First-principles data

formula; space group; system; functional; remark; result
Al-site La near the a-Al2O3/a-InGa3Zn2O8 interface; -; 0.4 Å into the amorphous InGa3Zn2O8 from interface 1, at a site bonded to 5 O, Fermi level at the VBM of amorphous InGa3Zn2O8, against double hcp La and fcc Al; HSE06; "one site in one model; a hybrid's energy for a metal is a doubtful reference; not checked against measurements"; formation energy (charge +1) 0.60 eV
SiMe3Cl adsorbed on fluorinated hexagonal La2O3(0001), with 15.0 F per nm²; -; coverage 0.83 per nm², intact; r²SCAN+rVV10; "one of several forms of this termination; the surface is metastable, as it has a lower form"; "deformation energy of the surface 0.06 eV; deformation energy of the adsorbate 0.05 eV; interaction energy of the deformed adsorbate and surface -0.80 eV; nonlocal dispersion term of the adsorption energy -0.30 eV"
sapphire (Al2O3); -; technetium at the aluminum position (TcAl), charge +3, spin 1/2, about C1 symmetry, nucleus: Al with 6 O at 1.79 to 2.11 Å, 2.91 Å from the atom with the most spin; PBEsol on HSE06 geometries; -; "quadrupole coupling eQVzz/h of ²⁷Al -3.88 MHz; net spin on the atom (in its Voronoi cell) 0.007 electrons"
a-InGaZnO4 (cooling rate 3 K/ps); -; "O atom (bonded to 1 Ga and 3 Zn; 3.97 Å from the defect) at an O vacancy holding one H (charge +1; as H on metal; the missing O was bonded to 2 In and 2 Zn; nearest metals Zn at 1.9 Å, In at 2.0 Å, Zn at 2.3 Å, In at 2.4 Å and Ga at 3.4 Å)"; HSE06 on r²SCAN geometries; "such values missed their lab check; a learned potential made the glass; the sign means little, as η is near 1"; quadrupole coupling C_Q of ¹⁷O -2.96 MHz
wurtzite AlN; P63mc; Li on Al's site next to Sc on Al's site, charge -2; r2SCAN; -; "Bader charge of N (one atom 3.4 Å from the defect's centre) -2.29 e; Bader charge of Al (one atom 3.7 Å from the defect's centre) 2.39 e; Bader charge of Al (mean over 2 atoms 4.0 Å from the defect's centre) 2.40 e; Bader charge of Al (mean over 2 atoms 4.3 Å from the defect's centre) 2.39 e"
V_O–H complex near the interface of Al2O3 with In-terminated InAs(001); -; 0.4 Å into the amorphous Al2O3 from interface 1, the upper cation-terminated (001) face of InAs against Al2O3; HSE06; "one site in one model; includes a wider rearrangement of the stack; a lower structure may be missing; not checked against measurements"; passivation reaction energy (negative if exothermic) exchanging atoms with H2 molecules (Fermi level at mid-gap of InAs) -0.08 eV
Ru at the Σ3 (111)[1-10] symmetric tilt grain boundary in bcc W; -; substituting on the most open W site, one solute atom per 0.70 nm²; r2SCAN; this method missed its lab check; segregation energy from a substitutional site in bulk W (negative if bound) -1.00 eV
α-quartz SiO2; P3221; Sn on Si's site next to Sn on Si's site, charge -1, spin 1/2, about C1 symmetry, nucleus: O with 1 Si at 1.59 Å and 1 Sn at 1.95 Å, 3.04 Å from the atom with the most spin; r²SCAN on HSE06 geometries; "a lower, rearranged state exists; in a test radical the isotropic part was over 25% off the all-electron value"; "isotropic ¹⁷O hyperfine coupling a -20.1 MHz; axial ¹⁷O hyperfine coupling b (A∥ = a + 2b) -2.03 MHz"
transition state for the gas-phase protolysis reaction In(CH3)3 + CH3SH → In(CH3S)(CH3)2 + CH4; -; singlet PES; ωB97X-D3(BJ); -; "In-C distance (breaking bond) 2.36 Å; In-C Mayer bond order (breaking bond) 0.59; H-S distance (breaking bond) 1.58 Å; H-S Mayer bond order (breaking bond) 0.57; In-S distance (forming bond) 2.62 Å; In-S Mayer bond order (forming bond) 0.49"
AuAl2; Fm-3m, no. 225; S_i migration, S_Au at rest (Au ejected), p(S2) = 1 bar, infinite dilution, compound formation suppressed; RPBE + harmonic transition-state theory on rescaled r²SCAN geometries and vibrations; "not checked against measurements; the lowest interstitial has a host atom off its site, which may take a high barrier to reach; in the undisturbed crystal it would dissolve less, bind to vacancies more strongly and perhaps move faster"; "log10 of the permeability in atoms/(m s) (100 °C) -8.2; log10 of the permeability in atoms/(m s) (400 °C) 3.8; log10 of the permeability in atoms/(m s) (800 °C) 9.5"
NbSi2; P6_222, no. 180; free-standing [10-10] NW (diameter 0.58 nm), modeled as a periodic Nb5Si10 cell of 15 atoms; r2SCAN; partly reconstructed from the ideal cut; density of states at the Fermi level 0.396 states/(eV atom)
hydrogen interstitial in a-SnO2; -; model 6 (156 atoms/cell); HISS + transition-state theory with r²SCAN prefactors; "a learned potential made the glass; the activation energy is too high, to judge by measurements on In-Ga-Zn oxides"; "log10 of the defect's diffusivity in cm²/s (charge +1, at 100 °C) -21.4; log10 of the defect's diffusivity in cm²/s (charge +1, at 200 °C) -17.4; log10 of the defect's diffusivity in cm²/s (charge +1, at 300 °C) -14.8; log10 of the defect's diffusivity in cm²/s (charge +1, at 400 °C) -12.9"
surface reaction CH3OH_ads → CH2OH_ads + H_ads on Mo(321) with 6.3 × 10¹⁴ cm⁻² of preadsorbed Br; -; slab cell with a surface area of 1.11 nm²; r²SCAN+rVV10//rev-vdW-DF2; "not checked against measurements; the layer rearranges into a higher form than its reference, and a lower one may exist"; reaction energy (each species adsorbed separately) 0.01 eV
aqueous cleavage of the Si-O bond of SiF3-OAl(OH)3⁻ (a cluster model of a silicate of Al) by water (helped by H3PO4); -; 3 added explicit waters, c(etchant) = 1 mol/L, along the associative path; PBE0-D3(BJ)/SMD//B3LYP-D4; "this method missed its lab check; the vibrations don't confirm a saddle; includes the metal's uptake of water; the metal may hold too few waters; forms with a further bridge, which can be much lower, were left out"; Gibbs energy of the fifth transition state relative to the separated reactants (Si-O breaks, 25 °C) 42.7 kJ/mol
aqueous cleavage of the Si-H bond of SiH(CH3)2-H (a cluster model of hydrogen-rich SiC or SiCO) by water; -; in neat water with 3 additional explicit waters, direct route without adduct formation; ωB97M-V/SMD//B3LYP-D4; this method missed its lab check; "Gibbs energy barrier at 25 °C (largest rise from the reactants or any minimum reached first) 149.4 kJ/mol; log10 of the Eyring rate per bond in s⁻¹ (25 °C, in pure water) -13.4"
amorphous Ga-Zn mixed oxide with a molar Ga-to-Zn ratio of 5:1; -; "O atom (bonded to 2 Ga and 1 Zn; 3.06 Å from the defect) at an O vacancy holding one H (charge +1; as H on metal; the missing O was bonded to 2 Ga and 1 Zn; nearest metals Ga at 2.0 Å, Ga at 2.0 Å, Zn at 2.6 Å, Ga at 3.1 Å and Ga at 3.3 Å)"; LAK on r²SCAN geometries; "such values missed their lab check; a learned potential made the glass"; quadrupole coupling C_Q of ¹⁷O 5.97 MHz